DFT results

Crystal	Symmetry	System	Method	Remark	Result	expt.
tetragonal LaOF	P4/nmm	-1.2% axial strain in the [110] direction	PBEsol	-	theoretical min. direct gap 4.683 eV	-
zinc-blende Si0.5Ge0.5	-	-	AM05	-	theoretical E_gap 0.53 eV	Si0.5Ge0.5 (alloy, amorphous): optical gap = 1.45 eV (film, hydrogenated a-Si,Ge:H, about 50 at.% Ge, glow discharge, Tauc plot)
CoPdGeSi	Pmn2_1	-	PBEsol	-	theoretical E_gap 0.00 eV	-
Mo2W2Se7Te	Pm	-	GLLB-SC	-	theoretical min. direct gap 1.631 eV	-
In3AlN4	Pm	-0.75% biaxial strain in the (100) plane	r2SCAN	-	longest N–X distance (X = first-shell neighbor) 2.213 Å; strain perpendicular to the (100) plane 0.516 %	-
ordered Zr0.5Ti0.5Si	P2_1/m	under biaxial strain of -0.8% in the (001) plane	PBE	-	cell volume per atom 16.3 A^3/atom	-
brookite (TiO2)	-	-	HSEsol	-	theoretical E_gap 3.84 eV	band gap = 3.2 eV (brookite)
Cu3ScSe3	R-3	under biaxial strain of +1.5% in the (0001) plane	PBE0	-	theoretical min. direct gap 2.657 eV	-
BiVBr6	-	sheet, +2% uniaxial strain along a shortest lattice vector	PBEsol	-	highest spin magnetic moment among all atomic sites 1.873 μB	-
LiNbO3-type SnMnO3	-	-	WC	-	highest spin magnetic moment among all atomic sites 3.918 μB	-
Tl2InI3	Cmmm	at 3 GPa	PBEsol	-	a-axis lattice constant 5.641 Å; unit cell dimension b 16.93 Å; c-axis lattice parameter 3.988 Å; ρ_calc 7.885 g/cm³; average nearest-neighbor distance 3.450 Å; shortest bond length from I to its first coordination sphere 3.445 Å	-
NbV2TiO8	Cmm2	sheared by +1.5% between the [001] and [100] axes	r2SCAN+rVV10	-	D(E) averaged from about 0.4 eV below to about 0.4 eV above EF 0.282 states/eV per atom; spin polarization near the Fermi level 99.72 %; highest spin magnetic moment among all atomic sites 1.504 μB	-
Fe2CoSr3O6	P4/mmm	-	PBEsol	-	total magnetic moment per atom 0.66 μB per atom	-
MnCuZnAl	P4mm	at 8 GPa	PBE	-	D(E) averaged from about 0.2 eV below to about 0.2 eV above EF 0.428 states/eV per atom; mean Fermi velocity ⟨vF⟩ 4.386 10⁵ m/s; spin polarization near the Fermi level -27.06 %; highest spin magnetic moment among all atomic sites 2.353 μB	-
WSeTe	-	2D sheet	HSE06	-	theoretical E_gap 1.84 eV	-
TiWO4	Cmmm	-3% axial strain in the [100] direction	PBE	-	D(E) averaged from about 0.2 eV below to about 0.2 eV above EF 0.630 states/eV per atom; elastic strain energy 15.89 meV/atom; uniaxial stress (tension positive) -14.97 GPa	-
YMo4N5	P4/mmm	-1.5% uniaxial strain along [001]	PET-OMAD-S (machine-learned potential)	-	cell volume per atom 17.6 A^3/atom	-
rock-salt NaH	-	-1.2% axial strain in the [001] direction	PBEsol	-	me* 0.46 m_0	-
SnBaCs2Br2Cl4	I4/mmm	-	HSE06@PBE	-	theoretical min. direct gap 4.055 eV	-
CsCl-type FeTi	-	-	TPSS	doubtful	D(E) averaged from about 0.2 eV below to about 0.2 eV above EF 0.254 states/eV per atom	-
Y2InGaO6	P-6m2	-	LDA	-	cell volume per atom 12.9 A^3/atom	-
α-Ga2O3	R-3c	+2% uniaxial strain along [0001], other dimensions held	AM05	-	directionally averaged hole effective mass (harmonic mean) 1.315 m_0	-
CrNa2O2F	P-3m1	-	r2SCAN	-	total magnetic moment per atom 0.50 μB per atom	-
α-quartz SiO2	P3_221	-	GLLB-SC	doubtful	directionally averaged hole effective mass (harmonic mean) 4.015 m_0	-
ReMoS3Se	P3m1	under biaxial strain of -3% in the (0001) plane	optB88-vdW	-	D(E) averaged from about 0.2 eV below to about 0.2 eV above EF 0.254 states/eV per atom	-
SnMgNa2	P6_3/mmc	-	PBE+D3(BJ)	doubtful: the cell isn't fully relaxed; without LO-TO splitting	highest optical phonon frequency at Γ 379 1/cm	-
Co2PtSi6	Immm	-	PET-OMat-S (machine-learned potential)	without LO-TO splitting	highest optical phonon frequency at Γ 396 1/cm	-
WC-type NbN	P-6m2	-	PBE	without LO-TO splitting	highest optical phonon frequency at Γ 521 1/cm	-
PbHgSe2	P-6m2	-	vdW-DF2	doubtful: it includes the strain energy of another functional's geometry	formation enthalpy -0.14 eV/atom	-
MnAs2O6	P-31m	-	MS2	-	theoretical E_gap 0.73 eV	-
Hf2Nb2VN5	I4/mmm	-	PBEsol	-	ρ_calc 10.46 g/cm³; average nearest-neighbor distance 2.121 Å; a-axis lattice constant 3.104 Å; c-axis lattice parameter 21.87 Å; avg. NN distance at the Nb site (6 neighbors) 2.195 Å	-
ReW3	Pm-3n	-	SevenNet-l3i5 (machine-learned potential)	-	cell volume per atom 16.1 A^3/atom	-